Task: estimate the PBEsol on rescaled r²SCAN geometries result for interstitial O in Ta2N (P-31m) (under 1 bar of O2, if no compound forms) (remark: not checked against measurements; beyond the dilute limit, so only a formal value).
Answer: log10 of the equilibrium concentration of dissolved O in atoms per host atom at 100 °C 18.8, log10 of the equilibrium concentration of dissolved O in atoms per host atom at 400 °C 8.1 and log10 of the equilibrium concentration of dissolved O in atoms per host atom at 800 °C 3.2

Q: What does RPBE on rescaled r²SCAN geometries give for an interstitial O atom (Oᵢ) in Zr (P6₃/mmc, #194) (under 1 bar each of H2O and H2, if no compound forms) (remark: the same calculation in r2SCAN missed its lab check on heats of solution; beyond the dilute limit, so only a formal value)?
A: The log10 of the equilibrium concentration of dissolved O in atoms per host atom at 100 °C is 36.9, the log10 of the equilibrium concentration of dissolved O in atoms per host atom at 400 °C is 19.6 and the log10 of the equilibrium concentration of dissolved O in atoms per host atom at 800 °C is 11.7.

Q: What does RPBE on rescaled r²SCAN geometries give for an interstitial O atom (Oᵢ) in TiN (Fm-3m, #225) (under 1 bar each of H2O and H2, if no compound forms) (remark: not checked against measurements)?
A: The log10 of the equilibrium concentration of dissolved O in atoms per host atom at 100 °C is -64.2, the log10 of the equilibrium concentration of dissolved O in atoms per host atom at 400 °C is -36.7 and the log10 of the equilibrium concentration of dissolved O in atoms per host atom at 800 °C is -23.9.

Task: estimate the RPBE on rescaled r²SCAN geometries result for an interstitial O atom (Oᵢ) in AuAl₂ (Fm-3m, #225) (under 1 bar of O2, if no compound forms) (remark: not checked against measurements; beyond the dilute limit, so only a formal value).
Answer: log10 of the equilibrium concentration of dissolved O in atoms per host atom at 100 °C 14.9, log10 of the equilibrium concentration of dissolved O in atoms per host atom at 400 °C 6.7 and log10 of the equilibrium concentration of dissolved O in atoms per host atom at 800 °C 2.9

Task: estimate the r²SCAN+rVV10 on rescaled r²SCAN geometries result for an interstitial O atom (Oᵢ) in TiAlN₂ (I4₁/amd, #141) (O takes a site of N and pushes that atom out, under 1 bar each of H2O and H2, if no compound forms) (remark: not checked against measurements).
Answer: log10 of the equilibrium concentration of dissolved O in atoms per host atom at 100 °C -39.6, log10 of the equilibrium concentration of dissolved O in atoms per host atom at 400 °C -22.9 and log10 of the equilibrium concentration of dissolved O in atoms per host atom at 800 °C -15.0

Q: What does r²SCAN+rVV10 on rescaled r²SCAN geometries give for interstitial O in Ag (Fm-3m) (under 1 bar each of H2O and H2, if no compound forms) (remark: the same calculation in r2SCAN missed its lab check on heats of solution)?
A: The log10 of the equilibrium concentration of dissolved O in atoms per host atom at 100 °C is -32.8, the log10 of the equilibrium concentration of dissolved O in atoms per host atom at 400 °C is -19.0 and the log10 of the equilibrium concentration of dissolved O in atoms per host atom at 800 °C is -12.4.

Q: What does r²SCAN+rVV10 on rescaled r²SCAN geometries give for an interstitial O atom (Oᵢ) in Ti₂N (P4₂/mnm, #136) (under 1 bar of O2, if no compound forms) (remark: not checked against measurements; beyond the dilute limit, so only a formal value)?
A: The log10 of the equilibrium concentration of dissolved O in atoms per host atom at 100 °C is 55.3, the log10 of the equilibrium concentration of dissolved O in atoms per host atom at 400 °C is 28.5 and the log10 of the equilibrium concentration of dissolved O in atoms per host atom at 800 °C is 16.2.

Q: What does r2SCAN give for an interstitial O atom (Oᵢ) in TaC (Fm-3m, #225) (under 1 bar of O2, if no compound forms) (remark: not checked against measurements)?
A: The log10 of the equilibrium concentration of dissolved O in atoms per host atom at 100 °C is -31.9, the log10 of the equilibrium concentration of dissolved O in atoms per host atom at 400 °C is -19.6 and the log10 of the equilibrium concentration of dissolved O in atoms per host atom at 800 °C is -13.9.

Task: estimate the PBEsol on rescaled r²SCAN geometries result for interstitial O in TiAl3 (I4/mmm) (under 1 bar of O2, if no compound forms) (remark: not checked against measurements; beyond the dilute limit, so only a formal value).
Answer: log10 of the equilibrium concentration of dissolved O in atoms per host atom at 100 °C 26.9, log10 of the equilibrium concentration of dissolved O in atoms per host atom at 400 °C 13.0 and log10 of the equilibrium concentration of dissolved O in atoms per host atom at 800 °C 6.7

Task: estimate the RPBE on rescaled r²SCAN geometries result for interstitial O in Pd (Fm-3m) (under 1 bar of O2, if no compound forms) (remark: the same calculation in r2SCAN missed its lab check on heats of solution; run without spin, though r2SCAN would give the crystal moments).
Answer: log10 of the equilibrium concentration of dissolved O in atoms per host atom at 100 °C -17.7, log10 of the equilibrium concentration of dissolved O in atoms per host atom at 400 °C -11.8 and log10 of the equilibrium concentration of dissolved O in atoms per host atom at 800 °C -9.0

Task: estimate the r2SCAN result for an interstitial O atom (Oᵢ) in Ni₃Si (Pm-3m, #221) (under 1 bar of O2, if no compound forms) (remark: not checked against measurements).
Answer: log10 of the equilibrium concentration of dissolved O in atoms per host atom at 100 °C -18.6, log10 of the equilibrium concentration of dissolved O in atoms per host atom at 400 °C -12.4 and log10 of the equilibrium concentration of dissolved O in atoms per host atom at 800 °C -9.5

Q: What does RPBE on rescaled r²SCAN geometries give for an interstitial O atom (Oᵢ) in ScAl (Pm-3m, #221) (under 1 bar of O2, if no compound forms) (remark: not checked against measurements; beyond the dilute limit, so only a formal value)?
A: The log10 of the equilibrium concentration of dissolved O in atoms per host atom at 100 °C is 50.7, the log10 of the equilibrium concentration of dissolved O in atoms per host atom at 400 °C is 26.1 and the log10 of the equilibrium concentration of dissolved O in atoms per host atom at 800 °C is 14.8.

Q: What does RPBE on rescaled r²SCAN geometries give for O trapped at a vacancy in Mo (Im-3m) (vacancies in equilibrium, under 1 bar each of H2O and H2, if no compound forms) (remark: not checked against measurements)?
A: The log10 of the equilibrium concentration of dissolved O in atoms per host atom at 100 °C is -37.4, the log10 of the equilibrium concentration of dissolved O in atoms per host atom at 400 °C is -21.3 and the log10 of the equilibrium concentration of dissolved O in atoms per host atom at 800 °C is -13.6.

Q: What does RPBE on rescaled r²SCAN geometries give for an interstitial O atom (Oᵢ) in TaN (P-6m2, #187) (under 1 bar each of H2O and H2, if no compound forms) (remark: not checked against measurements)?
A: The log10 of the equilibrium concentration of dissolved O in atoms per host atom at 100 °C is -40.9, the log10 of the equilibrium concentration of dissolved O in atoms per host atom at 400 °C is -23.9 and the log10 of the equilibrium concentration of dissolved O in atoms per host atom at 800 °C is -15.9.

Q: What does r²SCAN+rVV10 on rescaled r²SCAN geometries give for an interstitial O atom (Oᵢ) in Ni₂Si (Pnma, #62) (under 1 bar each of H2O and H2, if no compound forms) (remark: not checked against measurements)?
A: The log10 of the equilibrium concentration of dissolved O in atoms per host atom at 100 °C is -33.1, the log10 of the equilibrium concentration of dissolved O in atoms per host atom at 400 °C is -19.3 and the log10 of the equilibrium concentration of dissolved O in atoms per host atom at 800 °C is -12.8.

Q: What does r2SCAN give for an interstitial O atom (Oᵢ) in TiSi₂ (Cmcm, #63) (under 1 bar of O2, if no compound forms) (remark: not checked against measurements; beyond the dilute limit, so only a formal value)?
A: The log10 of the equilibrium concentration of dissolved O in atoms per host atom at 100 °C is 3.8, the log10 of the equilibrium concentration of dissolved O in atoms per host atom at 400 °C is -0.1 and the log10 of the equilibrium concentration of dissolved O in atoms per host atom at 800 °C is -1.9.